DFT results

the Sc-Zr-Cu-Ga compound ScZrCu4Ga2 [P-6m2, hexagonal] was studied in r²SCAN, where its shear modulus μ equals 62.9 GPa, its Young's modulus of elasticity equals 162 GPa, its Poisson's ratio σ equals 0.29, its volumetric mass density equals 7.27 g cm⁻³, its hydrostatic bulk modulus equals 125 GPa and its universal anisotropic index equals 0.10.
Within r²SCAN, the Sr-Ga-Sn compound Sr2Ga2Sn3 [C2/m, monoclinic] is found to have a shear modulus μ of 22.7 GPa, a Young's modulus of elasticity of 58.1 GPa, a Poisson's ratio σ of 0.28, a volumetric mass density of 5.84 g cm⁻³, a hydrostatic bulk modulus of 43.0 GPa and a universal anisotropic index of 1.6.